First-principles data

scalar-relativistic PBE0 gives an isolated C⁰–Ge⁰ atom pair (lowest electronic state found, relative to the separate atoms) (remark: not checked against measurements) a pair interaction energy at an interatomic distance of 0.125 Å of 9193.0 eV, a pair interaction energy at an interatomic distance of 0.15 Å of 6628.9 eV, a pair interaction energy at an interatomic distance of 0.2 Å of 3760.1 eV, a pair interaction energy at an interatomic distance of 0.25 Å of 2345.8 eV, a pair interaction energy at an interatomic distance of 0.3 Å of 1579.7 eV and a pair interaction energy at an interatomic distance of 0.35 Å of 1114.3 eV. B2GP-PLYP-D3(BJ)//ωB97X-D3(BJ) predicts that dissociative electron capture by gaseous NbF<sub>5</sub>(AsH<sub>3</sub>) to give NbF<sub>4</sub>(AsH<sub>3</sub>) + F⁻ (remark: not checked against measurements) has a thermodynamic threshold energy at 0 K of 2.00 eV. DD-PBE0 on r2SCAN+rVV10 geometries predicts that a perovskite SrTiO<sub>3</sub>/CaTiO<sub>3</sub> (001) superlattice (1 and 1 cation planes in turn, stress-free, space group Pmc21) (remark: not checked against measurements) has a theoretical E<sub>gap</sub> of 3.80 eV. r2SCAN+rVV10 gives the reaction Cl(g) → Cl(surface) on Si(111), with one Cl on each top Si atom, after adsorbing 5.2 Cl per nm² (1.15 nm² cell) (remark: this method missed its lab check on metals; a rebuilt layer, which a real surface needn't reach) a mean differential reaction energy over the range from zero to this coverage of -2.46 eV. HSE06 on r2SCAN geometries predicts that 3C-SiC (space group F-43m) doped with 1.8×10²¹ cm⁻³ N occupying 3.7% of the C sites (periodic array of neutral dopants, at the undoped r2SCAN lattice, no spin-orbit coupling) (remark: not checked against measurements) has an electron Fermi energy referenced to the conduction band edge of 0.722 eV. ωB97X-D3(BJ) predicts that the gas-phase oxidative addition Ir(CH2CHCH2)(CO)3 + HCl → IrH(CH2CHCH2)Cl(CO)3 has a Hirshfeld charge of Ir in the first reactant of 0.07 e, a length of the reacting Cl–H bond in the second reactant of 1.28 Å, a Cl–H Mayer bond order in the second reactant (reacting bond) of 0.99 and a Hirshfeld charge of the chlorine atom in the second reactant of -0.13 e. scalar-relativistic r2SCAN gives an isolated pair of neutral Li and Cd atoms (lowest electronic state found, the interaction energy over the bare nuclei's repulsion) (remark: not checked against measurements) a screening function of the repulsive pair potential at 0.1 Å of 0.466, a screening function of the repulsive pair potential at 0.125 Å of 0.401, a screening function of the repulsive pair potential at 0.15 Å of 0.350, a screening function of the repulsive pair potential at 0.2 Å of 0.277, a screening function of the repulsive pair potential at 0.25 Å of 0.224 and a screening function of the repulsive pair potential at 0.3 Å of 0.179. LC-ωPBE-D3(BJ)/SMD//B3LYP-D4 predicts that the cleavage of the Si–N bond of the silicon nitride cluster model Si(NH<sub>2</sub>)F<sub>2</sub>-NH<sub>2</sub> by H<sub>3</sub>PO<sub>4</sub> in aqueous solution (3 further explicit waters, etchant at 1 mol/L, associative path) (remark: this method missed its lab check) has a ΔG of adduct intermediate IM4 with respect to the separate reactants at 25 °C of -57.9 kJ/mol, a G<sub>rel</sub> (TS4, Si-O formation, 25 °C, zero at separated reactants) of -38.7 kJ/mol, a free-energy difference at 25 °C (fifth intermediate, an adduct, minus separated reactants) of -85.0 kJ/mol, a Gibbs free energy change ΔG from the free reactants to the 6th intermediate (adduct) at 25 °C of -99.2 kJ/mol, a ΔG(isolated reactants → TS6) at 25 °C with the Si-N bond breaking in TS6 of -37.9 kJ/mol and a relative free energy of the product complex (PC) at 25 °C, with the sum of the isolated reactants set to zero of -104.7 kJ/mol.